## otherwise H-covered Si(001)-2×1, reaction SbCl3(g) → SbCl2* + Cl* (dissociative adsorption) at the two atoms of one dimer (bare Si and bare Si), 2.36 nm² cell
HSE06-D3(BJ)//r2SCAN+rVV10 results
remark: not checked against measurements
adsorption energy before reaction (negative if bound): -0.81 eV
reaction energy (from the separated reactants to the product): -3.20 eV

## OH-terminated α-cristobalite SiO2(101), 4.9 single SiOH/nm², reaction O-H* + SiMe3(NMe2) → O-SiMe3* + HNMe2 (first ligand exchange), 1.63 nm² cell
r2SCAN+rVV10 results
remark: not checked against measurements
adsorption energy before reaction (negative if bound): -1.02 eV
reaction energy (from the separated reactants to the separated products): -0.98 eV
reaction energy (from the separated reactants to the adsorbed products, before desorption): -1.78 eV
desorption energy of the gaseous product: 0.80 eV

## Si0.5Ge0.5(100) with coadsorbed OH (on every dimer Si) and H (on every dimer Ge) in an alternating-side pattern along the row, etch step (*Ge)(*GeH)(*Si)Si(OH) + H2O(g) → (*Ge)(*GeH)Si(OH)2 + *SiH (H2O breaking the Si-Si back bond), at the Si that starts bonded to O at 1.66, Si at 2.36, Ge at 2.40 and Ge at 2.47 Å, whose 2.36 Å bond breaks, 1.22 nm² cell
rev-vdW-DF2//r2SCAN+rVV10 results
remark: not checked against measurements; one random arrangement of the alloy
adsorption energy before reaction (negative if bound): -0.65 eV
reaction energy (from the separated reactants to the product): -0.54 eV